Computed values

formula & system & functional & remark & lattice parameter along the a axis [Å] & b lattice parameter [Å] & c-axis length [Å] & V per formula unit [Å3] & avg. ∠M–X–M (X = anion linking MX₆ octahedra) [degrees] & largest absolute difference between a cell angle and 90° [degrees] \\
\hline
a (110) superlattice of perovskite SrTiO3 and BaTiO3 & 1 and 1 cation planes in turn, stress-free, space group Pm, pseudocubic axes a ≤ b & PBEsol & not checked against measurements & 3.950 & 3.950 & 3.924 & 61.22 & 173.9 & 0.1 \\